We ran r²SCAN on an O atom (bonded to 1 In and 2 Ga; 3.66 Å from the defect) at an O vacancy (charge 0; the missing O was bonded to 1 In and 2 Ga; nearest metals Ga at 1.5 Å, Ga at 1.7 Å, In at 2.2 Å, Ga at 3.5 Å and Ga at 3.6 Å) in amorphous In-Ga oxide (In:Ga = 1:5) (remark: not checked against measurements; a learned potential made the glass; with the core hole its sign may differ) and found that its O 1s binding energy shift in the initial-state approximation, relative to the O mean in the pristine film is -0.26 eV and its change in the atom's initial-state O 1s binding energy on introducing the defect is 0.00 eV. We ran r²SCAN on an O atom (bonded to 3 Zn; 3.95 Å from the defect) at an O vacancy (charge +2; the missing O was bonded to 1 Ga and 2 Zn; nearest metals Zn at 2.4 Å, Ga at 2.4 Å, Zn at 3.0 Å, Zn at 3.2 Å and Zn at 3.5 Å) in a-GaZnO (Ga:Zn = 1:2) (remark: not checked against measurements; a learned potential made the glass; without the cell's charged background, about 0.2 eV higher per unit of positive charge; with the core hole its sign may differ) and found that its O 1s binding energy shift in the initial-state approximation, relative to the O mean in the pristine film is -0.63 eV and its change in the atom's initial-state O 1s binding energy on introducing the defect is 0.05 eV. We ran r²SCAN on an O atom (bonded to 4 In; 2.85 Å from the defect) at an O vacancy holding one H (charge -1; as H on metal; the missing O was bonded to 4 In; nearest metals In at 1.9 Å, In at 1.9 Å, In at 2.2 Å, In at 2.7 Å and In at 3.9 Å) in amorphous In-Ga-Zn oxide (In:Ga:Zn = 4:1:1) (remark: not checked against measurements; a learned potential made the glass; it may ionize in a larger cell; metals trap two of the electrons, and in HSE06 such forms are almost never as stable as charge +1; without the cell's charged background, about 0.2 eV higher per unit of positive charge; with the core hole its sign may differ) and found that its O 1s binding energy shift in the initial-state approximation, relative to the O mean in the pristine film is -0.03 eV and its change in the atom's initial-state O 1s binding energy on introducing the defect is -0.13 eV. We ran r²SCAN on an O atom (bonded to 4 Zn; 3.04 Å from the defect) at an O vacancy (charge 0; the missing O was bonded to 2 Ga and 2 Zn; nearest metals Ga at 1.5 Å, Zn at 1.6 Å, Zn at 2.3 Å, Ga at 2.7 Å and Ga at 3.5 Å) in amorphous oxide with a metal composition of In:Ga:Zn = 1:3:6 (remark: not checked against measurements; a learned potential made the glass; with the core hole its sign may differ) and found that its O 1s binding energy shift in the initial-state approximation, relative to the O mean in the pristine film is -0.12 eV and its change in the atom's initial-state O 1s binding energy on introducing the defect is -0.18 eV. We ran r²SCAN on an O atom (bonded to 1 In, 2 Ga and 1 Zn; 3.23 Å from the defect) at an O vacancy with one H 2.3 Å away (charge +1; as H on metal; the missing O was bonded to 1 In, 1 Ga and 2 Zn; the metals nearest to the vacant site are Ga at 2.0 Å, Zn at 2.2 Å, Zn at 2.4 Å, In at 3.0 Å and Ga at 3.1 Å) in a-InGaZnO₄ (remark: not checked against measurements; a learned potential made the glass; without the cell's charged background, about 0.2 eV higher per unit of positive charge; with the core hole its sign may differ) and found that its O 1s binding energy shift in the initial-state approximation, relative to the O mean in the pristine film is 0.39 eV and its change in the atom's initial-state O 1s binding energy on introducing the defect is 0.07 eV. When an O atom (neighbours Zn at 2.00 Å (which has 4 O), Zn at 2.02 Å (4 O), Zn at 2.03 Å (4 O), In at 2.17 Å (6 O); 3.62 Å from the defect) at an O vacancy with one H 3.4 Å away (charge -1; as H on metal; the missing O was bonded to 1 Ga and 3 Zn; the metals nearest to the vacant site are Zn at 1.5 Å, Ga at 1.6 Å, Zn at 2.8 Å, Zn at 3.3 Å and Zn at 3.4 Å) in amorphous oxide with a metal composition of In:Ga:Zn = 1:1:2 is calculated with r²SCAN (remark: not checked against measurements; a learned potential made the glass; metals trap two of the electrons, and in HSE06 such forms are almost never as stable as charge +1; without the cell's charged background, about 0.2 eV higher per unit of positive charge; with the core hole its sign may differ), the O 1s binding energy shift in the initial-state approximation, relative to the O mean in the pristine film is -0.24 eV and the change in the atom's initial-state O 1s binding energy on introducing the defect is -0.66 eV. When an O atom (bonded to 1 In and 2 Ga; 2.74 Å from the defect) at an O vacancy with one H 2.3 Å away (charge -1; as H on metal; the missing O was bonded to 1 In, 2 Ga and 1 Zn; the metals nearest to the vacant site are Ga at 1.6 Å, In at 1.7 Å, Ga at 2.5 Å, Zn at 2.6 Å and In at 3.7 Å) in amorphous In-Ga-Zn oxide (In:Ga:Zn = 1:2:1) is calculated with r²SCAN (remark: not checked against measurements; a learned potential made the glass; metals trap two of the electrons, and in HSE06 such forms are almost never as stable as charge +1; without the cell's charged background, about 0.2 eV higher per unit of positive charge; with the core hole its sign may differ), the O 1s binding energy shift in the initial-state approximation, relative to the O mean in the pristine film is -0.53 eV and the change in the atom's initial-state O 1s binding energy on introducing the defect is -0.17 eV. We ran r²SCAN on an O atom (bonded to 1 In and 2 Ga; 3.02 Å from the defect) at interstitial H (charge +1; as a hydroxyl; nearest metals Zn at 2.3 Å, Zn at 2.5 Å, Zn at 2.8 Å, Ga at 3.1 Å and Zn at 3.1 Å) in amorphous oxide with a metal composition of In:Ga:Zn = 3:1:2 (remark: not checked against measurements; a learned potential made the glass; without the cell's charged background, about 0.2 eV higher per unit of positive charge; with the core hole its sign may differ) and found that its O 1s binding energy shift in the initial-state approximation, relative to the O mean in the pristine film is 0.02 eV and its change in the atom's initial-state O 1s binding energy on introducing the defect is -0.09 eV. When an O atom (bonded to 3 In; 3.06 Å from the defect) at an O vacancy (charge +2; the missing O was bonded to 4 In; nearest metals In at 2.5 Å, In at 2.5 Å, In at 2.5 Å, In at 2.7 Å and In at 3.5 Å) in a-In₂O₃ is calculated with r²SCAN (remark: not checked against measurements; a learned potential made the glass; without the cell's charged background, about 0.2 eV higher per unit of positive charge; with the core hole its sign may differ), the O 1s binding energy shift in the initial-state approximation, relative to the O mean in the pristine film is -0.02 eV and the change in the atom's initial-state O 1s binding energy on introducing the defect is 0.24 eV. We ran r²SCAN on an O atom (bonded to 2 Ga and 1 Zn; 3.54 Å from the defect) at interstitial H (charge +1; as a hydroxyl; nearest metals Ga at 2.4 Å, Ga at 2.5 Å, Ga at 2.6 Å, Zn at 2.9 Å and Zn at 3.1 Å) in a-GaZnO (Ga:Zn = 1:1) (remark: not checked against measurements; a learned potential made the glass; includes a lasting rearrangement of the glass; without the cell's charged background, about 0.2 eV higher per unit of positive charge; with the core hole its sign may differ) and found that its O 1s binding energy shift in the initial-state approximation, relative to the O mean in the pristine film is -0.05 eV and its change in the atom's initial-state O 1s binding energy on introducing the defect is -0.04 eV. We ran r²SCAN on an O atom (bonded to 1 In and 3 Zn; 3.70 Å from the defect) at interstitial H (charge -1; as a hydroxyl; nearest metals Zn at 2.5 Å, Zn at 2.7 Å, In at 2.8 Å, Zn at 2.8 Å and In at 3.1 Å) in a-InZnO (In:Zn = 1:2) (remark: not checked against measurements; a learned potential made the glass; it may ionize in a larger cell; metals trap two of the electrons, and in HSE06 such forms are almost never as stable as charge +1; includes a lasting rearrangement of the glass; without the cell's charged background, about 0.2 eV higher per unit of positive charge; with the core hole its sign may differ) and found that its O 1s binding energy shift in the initial-state approximation, relative to the O mean in the pristine film is 0.43 eV and its change in the atom's initial-state O 1s binding energy on introducing the defect is 0.06 eV. When an O atom (bonded to 2 Ga and 1 Zn; 3.36 Å from the defect) at two interstitial H from a split H2 (charge 0; as one H on metal and a hydroxyl; the metals nearest to either H are Ga at 1.6 Å, Ga at 2.4 Å, Ga at 2.5 Å, Zn at 2.8 Å and Ga at 3.0 Å) in a-GaZnO (Ga:Zn = 5:1) is calculated with r²SCAN (remark: not checked against measurements; a learned potential made the glass; with the core hole its sign may differ), the O 1s binding energy shift in the initial-state approximation, relative to the O mean in the pristine film is -0.01 eV and the change in the atom's initial-state O 1s binding energy on introducing the defect is 0.10 eV. We ran r²SCAN on an O atom (bonded to 2 In; to 3 In without the defect; 1.92 Å from the defect) at an O vacancy with one H 3.6 Å away (charge -1; as H on metal; the missing O was bonded to 3 In; the metals nearest to the vacant site are Ga at 1.7 Å, In at 1.7 Å, In at 2.3 Å, In at 3.1 Å and In at 3.1 Å) in amorphous oxide with a metal composition of In:Ga:Zn = 3:1:1 (remark: not checked against measurements; a learned potential made the glass; it may ionize in a larger cell; metals trap two of the electrons, and in HSE06 such forms are almost never as stable as charge +1; without the cell's charged background, about 0.2 eV higher per unit of positive charge; with the core hole its sign may differ) and found that its O 1s binding energy shift in the initial-state approximation, relative to the O mean in the pristine film is -0.97 eV and its change in the atom's initial-state O 1s binding energy on introducing the defect is -0.32 eV. We ran r²SCAN on an O atom (bonded to 4 In; 1.94 Å from the defect) at an O vacancy (charge +2; the missing O was bonded to 2 In and 1 Ga; nearest metals In at 2.0 Å, In at 2.1 Å, Ga at 2.4 Å, In at 2.9 Å and Ga at 3.4 Å) in a-InGaO (In:Ga = 2:1) (remark: not checked against measurements; a learned potential made the glass; includes a lasting rearrangement of the glass; without the cell's charged background, about 0.2 eV higher per unit of positive charge; with the core hole its sign may differ) and found that its O 1s binding energy shift in the initial-state approximation, relative to the O mean in the pristine film is -0.46 eV and its change in the atom's initial-state O 1s binding energy on introducing the defect is -0.08 eV. When an O atom (bonded to 2 Ga and 1 Zn; 2.70 Å from the defect) at an O vacancy (charge +2; the missing O was bonded to 1 Ga and 2 Zn; nearest metals Ga at 2.2 Å, Zn at 2.4 Å, Zn at 2.6 Å, Ga at 3.2 Å and Ga at 3.5 Å) in amorphous oxide with a metal composition of In:Ga:Zn = 1:4:1 is calculated with r²SCAN (remark: not checked against measurements; a learned potential made the glass; includes a lasting rearrangement of the glass; without the cell's charged background, about 0.2 eV higher per unit of positive charge; with the core hole its sign may differ), the O 1s binding energy shift in the initial-state approximation, relative to the O mean in the pristine film is 0.27 eV and the change in the atom's initial-state O 1s binding energy on introducing the defect is 0.42 eV. When an O atom (bonded to 4 In; 3.85 Å from the defect) at interstitial H (charge -1; as a hydroxyl; nearest metals Zn at 2.2 Å, In at 2.4 Å, In at 2.5 Å, In at 2.7 Å and In at 3.1 Å) in a-InZnO (In:Zn = 5:1) is calculated with r²SCAN (remark: not checked against measurements; a learned potential made the glass; the structure isn't a minimum in HSE06; it may ionize in a larger cell; metals trap two of the electrons, and in HSE06 such forms are almost never as stable as charge +1; includes a lasting rearrangement of the glass; without the cell's charged background, about 0.2 eV higher per unit of positive charge; with the core hole its sign may differ), the O 1s binding energy shift in the initial-state approximation, relative to the O mean in the pristine film is -0.57 eV and the change in the atom's initial-state O 1s binding energy on introducing the defect is -0.48 eV. When an O atom (bonded to 1 In and 2 Zn; 3.79 Å from the defect) at interstitial H (charge -1; as H on metal; nearest metals Zn at 1.6 Å, Zn at 1.7 Å, In at 2.9 Å, In at 3.3 Å and Zn at 3.6 Å) in amorphous In-Zn oxide (In:Zn = 2:1) is calculated with r²SCAN (remark: not checked against measurements; a learned potential made the glass; usually not the lowest form at this charge; includes a lasting rearrangement of the glass; without the cell's charged background, about 0.2 eV higher per unit of positive charge; with the core hole its sign may differ), the O 1s binding energy shift in the initial-state approximation, relative to the O mean in the pristine film is -0.24 eV and the change in the atom's initial-state O 1s binding energy on introducing the defect is -0.09 eV. We ran r²SCAN on an O atom (neighbours In at 2.06 Å (which has 5 O), In at 2.09 Å (5 O), In at 2.10 Å (6 O); 2.58 Å from the defect) at an O vacancy holding one H (charge -1; as H on metal; the missing O was bonded to 3 In; nearest metals In at 1.9 Å, In at 2.0 Å, In at 2.4 Å, In at 3.0 Å and Ga at 3.5 Å) in amorphous oxide with a metal composition of In:Ga:Zn = 3:2:1 (remark: not checked against measurements; a learned potential made the glass; metals trap two of the electrons, and in HSE06 such forms are almost never as stable as charge +1; without the cell's charged background, about 0.2 eV higher per unit of positive charge; with the core hole its sign may differ) and found that its O 1s binding energy shift in the initial-state approximation, relative to the O mean in the pristine film is -0.65 eV and its change in the atom's initial-state O 1s binding energy on introducing the defect is -0.43 eV. We ran r²SCAN on an O atom (bonded to 3 In and 1 Ga; 3.12 Å from the defect) at two interstitial H from a split H2 (charge 0; as one H on metal and a hydroxyl; the metals nearest to either H are In at 1.7 Å, Zn at 2.5 Å, Ga at 2.6 Å, In at 2.6 Å and Ga at 3.0 Å) in amorphous oxide with a metal composition of In:Ga:Zn = 2:1:1 (remark: not checked against measurements; a learned potential made the glass; the structure isn't a minimum in HSE06; with the core hole its sign may differ) and found that its O 1s binding energy shift in the initial-state approximation, relative to the O mean in the pristine film is 0.23 eV and its change in the atom's initial-state O 1s binding energy on introducing the defect is -0.05 eV. We ran r²SCAN on an O atom (bonded to 1 Ga and 3 Zn; 2.94 Å from the defect) at interstitial H (charge -1; as H on metal; nearest metals Ga at 1.6 Å, Ga at 2.7 Å, Zn at 3.0 Å, Zn at 3.0 Å and Ga at 3.1 Å) in amorphous Ga-Zn oxide (Ga:Zn = 2:1) (remark: not checked against measurements; a learned potential made the glass; usually not the lowest form at this charge; without the cell's charged background, about 0.2 eV higher per unit of positive charge; with the core hole its sign may differ) and found that its O 1s binding energy shift in the initial-state approximation, relative to the O mean in the pristine film is 0.45 eV and its change in the atom's initial-state O 1s binding energy on introducing the defect is -0.03 eV. When an O atom (of a hydroxyl; neighbours Zn at 1.99 Å (which has 4 O), Zn at 2.03 Å (4 O), Zn at 2.31 Å (5 O); H at 0.966 Å; 0.97 Å from the defect) at an O vacancy holding two H (charge +2; as one H on metal and a hydroxyl; the missing O was bonded to 4 Zn; nearest metals Zn at 1.9 Å, Zn at 1.9 Å, Zn at 2.3 Å, Zn at 2.9 Å and Zn at 3.1 Å) in a-GaZnO (Ga:Zn = 1:5) is calculated with r²SCAN (remark: not checked against measurements; a learned potential made the glass; without the cell's charged background, about 0.2 eV higher per unit of positive charge; with the core hole its sign may differ), the O 1s binding energy shift in the initial-state approximation, relative to the O mean in the pristine film is 0.68 eV and the change in the atom's initial-state O 1s binding energy on introducing the defect is 1.25 eV. We ran r²SCAN on an O atom (bonded to 4 In; 2.97 Å from the defect) at an O vacancy holding one H (charge +1; as H on metal; the missing O was bonded to 4 In; nearest metals In at 2.1 Å, In at 2.1 Å, In at 2.5 Å, In at 2.9 Å and Zn at 3.7 Å) in amorphous oxide with a metal composition of In:Ga:Zn = 10:1:1 (remark: not checked against measurements; a learned potential made the glass; without the cell's charged background, about 0.2 eV higher per unit of positive charge; with the core hole its sign may differ) and found that its O 1s binding energy shift in the initial-state approximation, relative to the O mean in the pristine film is 0.01 eV and its change in the atom's initial-state O 1s binding energy on introducing the defect is 0.07 eV. We ran r²SCAN on an O atom (neighbours Zn at 1.89 Å (which has 3 O), Zn at 2.06 Å (4 O), Zn at 2.06 Å (4 O), In at 2.25 Å (5 O); 1.57 Å from the defect) at an O vacancy (charge +2; the missing O was bonded to 1 In and 3 Zn; nearest metals Zn at 2.1 Å, Zn at 2.1 Å, In at 2.5 Å, Zn at 2.8 Å and In at 3.3 Å) in amorphous In-Zn oxide (In:Zn = 1:3) (remark: not checked against measurements; a learned potential made the glass; without the cell's charged background, about 0.2 eV higher per unit of positive charge; with the core hole its sign may differ) and found that its O 1s binding energy shift in the initial-state approximation, relative to the O mean in the pristine film is 1.23 eV and its change in the atom's initial-state O 1s binding energy on introducing the defect is 1.03 eV. When an O atom (bonded to 3 In and 1 Ga; to 2 In and 1 Ga without the defect; 3.33 Å from the defect) at an O vacancy holding one H (charge -1; as H on metal; the missing O was bonded to 2 In and 1 Ga; nearest metals Ga at 1.5 Å, In at 1.8 Å, In at 2.3 Å, Ga at 3.0 Å and Ga at 3.3 Å) in a-InGaO (In:Ga = 1:1) is calculated with r²SCAN (remark: not checked against measurements; a learned potential made the glass; it may ionize in a larger cell; metals trap two of the electrons, and in HSE06 such forms are almost never as stable as charge +1; without the cell's charged background, about 0.2 eV higher per unit of positive charge; with the core hole its sign may differ), the O 1s binding energy shift in the initial-state approximation, relative to the O mean in the pristine film is 0.27 eV and the change in the atom's initial-state O 1s binding energy on introducing the defect is 0.26 eV.